Computed values

Within TASK, Ti substituting for In (site 3 of 3) in In5Al2As7 in I-4m2 (1 in 10) is found to have a cell spin magnetic moment of 1 μB and a largest local spin magnetic moment μ_spin of 0.998 μB.
A neutral Ba-site vacancy (V_Ba) (site 1 of 2) in Ba3Sc2WO9 in P-3m1 (30 atoms per supercell) was studied in PBEsol+SOC (remark: doubtful: the moment doesn't fit the electron count, so bands are partly filled on this k-mesh), where its cell spin magnetic moment equals 1.294 μB, its largest local spin magnetic moment μ_spin equals 0.317 μB and its maximum absolute site-resolved orbital moment m_orb equals 0.004 μB.
N substituting for S (N_S) (site 1 of 6) in MgCd2S3 in P3m1 (on 1 of 18 sublattice sites) was studied in GGA-PBEsol (remark: doubtful: the moment doesn't fit the electron count, so bands are partly filled on this k-mesh), where its cell spin magnetic moment equals 0.619 μB and its largest local spin magnetic moment μ_spin equals 0.108 μB.
Within GGA-PBEsol, the neutral H interstitial (H_i) in In5Al2PAs6 in Imm2 (28 atoms per supercell) (remark: doubtful) is found to have a cell spin magnetic moment of 0.275 μB and a largest local spin magnetic moment μ_spin of 0.011 μB.
P substituting for Ru (P_Ru) in Ba2LaRuO6 in P-1 (on 1 of 4 sublattice sites) was studied in GGA-PBEsol (remark: not the ground state), where its cell spin magnetic moment equals 9 μB and its largest local spin magnetic moment μ_spin equals 1.651 μB.
A neutral Mg antisite on the Ni site (Mg_Ni) in MgNiO3 in R-3 (40 atoms per supercell) was studied in PBEsol+U, where its cell spin magnetic moment equals 2 μB and its largest local spin magnetic moment μ_spin equals 0.265 μB.
A neutral K vacancy (site 2 of 2) in K2NaInBr4 in P2/m (32-atom cell) was studied in r²SCAN, where its cell spin magnetic moment equals 1 μB and its largest local spin magnetic moment μ_spin equals 0.095 μB.
Zn substituting for Ga (Zn_Ga) in GaAl2B2N5 in Imm2 (on 1 of 5 sublattice sites) was studied in DFT-LDA (remark: doubtful: the moment doesn't fit the electron count, so bands are partly filled on this k-mesh), where its cell spin magnetic moment equals 0.778 μB and its largest local spin magnetic moment μ_spin equals 0.096 μB.
Sb substituting for Ti (Sb_Ti) in Ba3HfTi2O9 in P-3m1 (on 1 of 6 sublattice sites) was studied in GGA-PBEsol (remark: doubtful: the moment doesn't fit the electron count, so bands are partly filled on this k-mesh), where its cell spin magnetic moment equals 0.778 μB and its largest local spin magnetic moment μ_spin equals 0.127 μB.
Au substituting for Co in Rb2AgCoCl6 in Fm-3m (1 in 4) was studied in r²SCAN (remark: doubtful: the moment doesn't fit the electron count, so bands are partly filled on this k-mesh), where its cell spin magnetic moment equals 6.75 μB and its largest local spin magnetic moment μ_spin equals 2.276 μB.
A neutral Cu interstitial in Ba3NiSb2O9 in P-3m1 (30-atom cell) was studied in BEEF-vdW (remark: doubtful: the moment doesn't fit the electron count, so bands are partly filled on this k-mesh), where its cell spin magnetic moment equals 3.126 μB and its largest local spin magnetic moment μ_spin equals 1.575 μB.
Within r²SCAN, Co substituting for Au in AuTlS2 in P4/mbm (1 in 8) is found to have a cell spin magnetic moment of 2 μB and a largest local spin magnetic moment μ_spin of 1.740 μB.
Within LDA+U, In substituting for Cr in MgCrF6 in R-3 (1 in 4) is found to have a cell spin magnetic moment of 5 μB and a largest local spin magnetic moment μ_spin of 1.758 μB.
Bi substituting for Si (Bi_Si) (6-fold site) in benitoite-type BaSi4O9 (on 1 of 8 sublattice sites) was studied in mBJ, where its cell spin magnetic moment equals 1 μB, its largest local spin magnetic moment μ_spin equals 0.180 μB and its median optical transition energy equals 13.09 eV.
P substituting for O (P_O) (1-fold site) in RbInW2O8 in P-3m1 (dopant: P, 12.5%) was studied in HLE17, where its cell spin magnetic moment equals 0.997 μB and its largest local spin magnetic moment μ_spin equals 0.482 μB.
Within r²SCAN+rVV10, I substituting for Se in CsCuCdSe2 in Cmme (1 in 12) (remark: doubtful: the moment doesn't fit the electron count, so bands are partly filled on this k-mesh) is found to have a cell spin magnetic moment of 0.668 μB and a largest local spin magnetic moment μ_spin of 0.083 μB.
A neutral N-site vacancy (V_N) (site 2 of 2) in CoN2O2I in Pnma (48 atoms per supercell) was studied in rVV10, where its cell spin magnetic moment equals 1 μB and its largest local spin magnetic moment μ_spin equals 0.732 μB.
Within HSEsol, P substituting for Sn (P_Sn) in strontium orthostannate in P42/ncm (on 1 of 4 sublattice sites) (remark: doubtful) is found to have a cell spin magnetic moment of 0.500 μB and a largest local spin magnetic moment μ_spin of 0.109 μB.
Au substituting for Be (Au_Be) (site 1 of 2) in ordered BeSn0.5Si0.5P2 in I-4 (on 1 of 10 sublattice sites) was studied in r²SCAN+D3(BJ)-ATM (remark: doubtful: the moment doesn't fit the electron count, so bands are partly filled on this k-mesh), where its cell spin magnetic moment equals 0.852 μB and its largest local spin magnetic moment μ_spin equals 0.109 μB.
Within r²SCAN, a neutral Zn-site vacancy (V_Zn) (site 4 of 8) in ordered ZnSe0.5Te0.5 in P3m1 (48 atoms per supercell) (remark: doubtful: the moment doesn't fit the electron count, so bands are partly filled on this k-mesh) is found to have a cell spin magnetic moment of 0.964 μB and a largest local spin magnetic moment μ_spin of 0.126 μB.
Within DFT-LDA, a neutral Hg-site vacancy (V_Hg) in CdHg2S3 in I-4m2 (30 atoms per supercell) (remark: doubtful) is found to have a cell spin magnetic moment of 0.403 μB and a largest local spin magnetic moment μ_spin of 0.037 μB.
A neutral As vacancy (site 1 of 2) in Ga6NP3As2 in Pm (24-atom cell) was studied in SCAN (remark: doubtful), where its cell spin magnetic moment equals 0.073 μB and its largest local spin magnetic moment μ_spin equals 0.008 μB.
Y substituting for Ba in BaLaF5 in C2/c (1 in 6) was studied in r²SCAN+D3(BJ), where its cell spin magnetic moment equals 1 μB and its largest local spin magnetic moment μ_spin equals 0.090 μB.
Mg substituting for Mo (Mg_Mo) in tetragonal barium molybdate (on 1 of 4 sublattice sites) was studied in r²SCAN (remark: doubtful: this method may have relaxed the cell to another structure than the given one), where its cell spin magnetic moment equals 2 μB and its largest local spin magnetic moment μ_spin equals 0.444 μB.
Si substituting for P (Si_P) in cadmium germanium phosphide chalcopyrite (on 1 of 16 sublattice sites) was studied in r²SCAN, where its cell spin magnetic moment equals 1 μB and its largest local spin magnetic moment μ_spin equals 0.243 μB.
Within optB88-vdW, Ti substituting for Lu in LuO2 in C2/m (1 in 8) is found to have a cell spin magnetic moment of 1 μB and a largest local spin magnetic moment μ_spin of 0.227 μB.
Ru substituting for Sn in Cd2SnO4 in Pbam (1 in 4) was studied in AM05, where its cell spin magnetic moment equals 2.063 μB and its largest local spin magnetic moment μ_spin equals 1.483 μB.
The neutral F interstitial (F_i) in H2CuSeO5 in P-1 (36 atoms per supercell) was studied in GGA-PBEsol (remark: doubtful), where its cell spin magnetic moment equals 3 μB.
Within GGA-PBEsol, a neutral Hf interstitial in Hf2Sn2S5Se3 in P3m1 (48-atom cell) (remark: doubtful) is found to have a cell spin magnetic moment of 0.357 μB and a largest local spin magnetic moment μ_spin of 0.049 μB.
Be substituting for Cu (Be_Cu) (5-fold site) in alpha-copper(II) orthovanadate in P-1 (on 1 of 6 sublattice sites) was studied in EV93 (remark: doubtful: the moment doesn't fit the electron count, so bands are partly filled on this k-mesh), where its cell spin magnetic moment equals 3.741 μB and its largest local spin magnetic moment μ_spin equals 0.608 μB.
Within PBEsol+U, Sb substituting for Cu (Sb_Cu) in copper molybdate-III (on 1 of 4 sublattice sites) (remark: not the ground state) is found to have a cell spin magnetic moment of 0.000 μB and a largest local spin magnetic moment μ_spin of 0.000 μB.
Within r²SCAN+rVV10, Te substituting for Br (Te_Br) (site 1 of 2) in KSr2InBr6 in R3 (on 1 of 18 sublattice sites) is found to have a cell spin magnetic moment of 1 μB and a largest local spin magnetic moment μ_spin of 0.297 μB.